DD-PBE0 predicts that N on O's site in amorphous InGaZnO4 of low density (5.24 g/cm³) (mean over sites) (remark: a learned potential made the glass; not checked against measurements, and a related check on crystals missed) has a transition level below conduction band (+1/-1) of 1.60 eV and a transition level above valence band (+1/-1) of 2.18 eV.